Simulation summary

Q: What does an optimally tuned hybrid (PBE-based) give for AgAl3As2Se2 in P-4m2?
A: The optimally tuned short-range exact-exchange fraction is 36.0 % and the mean-square spread of the Wannier orbital chosen for optimal tuning is 2.35 Å².

Q: What does an optimally tuned hybrid (PBE-based) give for chalcopyrite magnesium silicon arsenide in I-42d?
A: The optimally tuned short-range exact-exchange fraction is 28.9 % and the mean-square spread of the Wannier orbital chosen for optimal tuning is 3.28 Å².

Q: What does an optimally tuned hybrid (PBE-based) give for zinc telluride in P6_3mc?
A: The optimally tuned short-range exact-exchange fraction is 35.5 % and the mean-square spread of the Wannier orbital chosen for optimal tuning is 3.70 Å².

Task: estimate the an optimally tuned hybrid (PBE-based) result for Ti3GeO8 in Cmmm.
Answer: optimally tuned short-range exact-exchange fraction 20.2 % and mean-square spread of the Wannier orbital chosen for optimal tuning 1.11 Å²

Q: What does an optimally tuned hybrid (PBE-based) give for LuYO2(O2) in Cm?
A: The optimally tuned short-range exact-exchange fraction is 34.0 % and the mean-square spread of the Wannier orbital chosen for optimal tuning is 1.97 Å².

Task: estimate the an optimally tuned hybrid (PBE-based) result for the hafnium tungsten nitride Hf3WN6 in Cmc2_1.
Answer: optimally tuned short-range exact-exchange fraction 16.0 % and mean-square spread of the Wannier orbital chosen for optimal tuning 2.07 Å²

Q: What does an optimally tuned hybrid (PBE-based) give for chalcopyrite copper aluminium diselenide?
A: The optimally tuned short-range exact-exchange fraction is 27.3 % and the mean-square spread of the Wannier orbital chosen for optimal tuning is 3.39 Å².

Task: estimate the an optimally tuned hybrid (PBE-based) result for Zr3GeO8 in I-42m.
Answer: optimally tuned short-range exact-exchange fraction 24.3 % and mean-square spread of the Wannier orbital chosen for optimal tuning 1.18 Å²

Q: What does an optimally tuned hybrid (PBE-based) give for the calcium hafnium oxide Ca2HfO4 in Pbam?
A: The optimally tuned short-range exact-exchange fraction is 28.5 % and the mean-square spread of the Wannier orbital chosen for optimal tuning is 1.15 Å².

Q: What does an optimally tuned hybrid (PBE-based) give for OsAsP in P2/m?
A: The optimally tuned short-range exact-exchange fraction is 8.0 % and the mean-square spread of the Wannier orbital chosen for optimal tuning is 2.59 Å².

Task: estimate the an optimally tuned hybrid (PBE-based) result for ZnSc2O4 spinel.
Answer: optimally tuned short-range exact-exchange fraction 27.0 % and mean-square spread of the Wannier orbital chosen for optimal tuning 1.09 Å²

Q: What does an optimally tuned hybrid (PBE-based) give for chalcopyrite zinc silicon arsenide?
A: The optimally tuned short-range exact-exchange fraction is 26.4 % and the mean-square spread of the Wannier orbital chosen for optimal tuning is 3.43 Å².

Task: estimate the an optimally tuned hybrid (PBE-based) result for ordered MgTe0.8S0.2 in I-4m2.
Answer: optimally tuned short-range exact-exchange fraction 45.0 % and mean-square spread of the Wannier orbital chosen for optimal tuning 2.75 Å²

Task: estimate the an optimally tuned hybrid (PBE-based) result for CdInSbTe in R3m.
Answer: optimally tuned short-range exact-exchange fraction 25.3 % and mean-square spread of the Wannier orbital chosen for optimal tuning 4.66 Å²

Q: What does an optimally tuned hybrid (PBE-based) give for ordered Mg0.2Hg0.4Cd0.4Te in Cm?
A: The optimally tuned short-range exact-exchange fraction is 30.5 % and the mean-square spread of the Wannier orbital chosen for optimal tuning is 3.83 Å².

Task: estimate the an optimally tuned hybrid (PBE-based) result for the cesium telluride Cs2Te3 in Cmc2_1.
Answer: optimally tuned short-range exact-exchange fraction 34.1 % and mean-square spread of the Wannier orbital chosen for optimal tuning 6.85 Å²

Q: What does an optimally tuned hybrid (PBE-based) give for Ag2HgSiSe2S2 in C2?
A: The optimally tuned short-range exact-exchange fraction is 29.7 % and the mean-square spread of the Wannier orbital chosen for optimal tuning is 2.39 Å².

Task: estimate the an optimally tuned hybrid (PBE-based) result for Cu2MgSiTe4 in I-42m.
Answer: optimally tuned short-range exact-exchange fraction 34.5 % and mean-square spread of the Wannier orbital chosen for optimal tuning 3.05 Å²

Q: What does an optimally tuned hybrid (PBE-based) give for Y2O2(O2) in C2/m?
A: The optimally tuned short-range exact-exchange fraction is 34.1 % and the mean-square spread of the Wannier orbital chosen for optimal tuning is 1.91 Å².

Q: What does an optimally tuned hybrid (PBE-based) give for wurtz-stannite Cu2CdSiSe4?
A: The optimally tuned short-range exact-exchange fraction is 26.6 % and the mean-square spread of the Wannier orbital chosen for optimal tuning is 4.34 Å².

Task: estimate the an optimally tuned hybrid (PBE-based) result for the magnesium indium fluoride MgInF5 in C2/c.
Answer: optimally tuned short-range exact-exchange fraction 44.1 % and mean-square spread of the Wannier orbital chosen for optimal tuning 0.61 Å²

Q: What does an optimally tuned hybrid (PBE-based) give for the barium magnesium copper phosphide Ba2Mg2CuP3 in P6_3/mmc?
A: The optimally tuned short-range exact-exchange fraction is 19.3 % and the mean-square spread of the Wannier orbital chosen for optimal tuning is 4.02 Å².

Task: estimate the an optimally tuned hybrid (PBE-based) result for Bi6TeO12 in R-3.
Answer: optimally tuned short-range exact-exchange fraction 20.7 % and mean-square spread of the Wannier orbital chosen for optimal tuning 1.20 Å²

Task: estimate the an optimally tuned hybrid (PBE-based) result for the potassium lithium aluminum arsenide K2LiAlAs2 in Ibam.
Answer: optimally tuned short-range exact-exchange fraction 31.0 % and mean-square spread of the Wannier orbital chosen for optimal tuning 3.30 Å²

Q: What does an optimally tuned hybrid (PBE-based) give for CsAlO2 in Fd-3m?
A: The optimally tuned short-range exact-exchange fraction is 32.4 % and the mean-square spread of the Wannier orbital chosen for optimal tuning is 2.12 Å².

Q: What does an optimally tuned hybrid (PBE-based) give for ordered Mg0.2Zn0.8O in Cmc2_1?
A: The optimally tuned short-range exact-exchange fraction is 31.7 % and the mean-square spread of the Wannier orbital chosen for optimal tuning is 0.89 Å².

Task: estimate the an optimally tuned hybrid (PBE-based) result for the silver magnesium gallium selenide AgMgGaSe3 in Cm.
Answer: optimally tuned short-range exact-exchange fraction 33.7 % and mean-square spread of the Wannier orbital chosen for optimal tuning 2.44 Å²

Task: estimate the an optimally tuned hybrid (PBE-based) result for Pb(SeH)I in P6_3mc.
Answer: optimally tuned short-range exact-exchange fraction 36.3 % and mean-square spread of the Wannier orbital chosen for optimal tuning 3.81 Å²

Q: What does an optimally tuned hybrid (PBE-based) give for GaGeO3 in P-31m?
A: The optimally tuned short-range exact-exchange fraction is 27.2 % and the mean-square spread of the Wannier orbital chosen for optimal tuning is 0.87 Å².

Task: estimate the an optimally tuned hybrid (PBE-based) result for ordered CdSn0.5Si0.5As2 in I-4.
Answer: optimally tuned short-range exact-exchange fraction 24.0 % and mean-square spread of the Wannier orbital chosen for optimal tuning 4.00 Å²

Task: estimate the an optimally tuned hybrid (PBE-based) result for BCTSe in Ama2.
Answer: optimally tuned short-range exact-exchange fraction 32.0 % and mean-square spread of the Wannier orbital chosen for optimal tuning 2.60 Å²

Task: estimate the an optimally tuned hybrid (PBE-based) result for the cadmium hafnium oxide Cd3Hf2O7 in Cmc2_1.
Answer: optimally tuned short-range exact-exchange fraction 23.7 % and mean-square spread of the Wannier orbital chosen for optimal tuning 1.67 Å²